Calculated properties

| compound | system | method | remark | shortest bond from adsorbate F to surface Hf [Å] | largest change in C-F bond length on adsorption [Å] |
|---|---|---|---|---|---|
| hexafluorobutadiene adsorbed on fluorinated monoclinic HfO2(-111), with 18.3 F per nm² | coverage 0.76 per nm², intact | r²SCAN+rVV10 | the surface is metastable, as it has a lower form | 2.71 | 0.038 |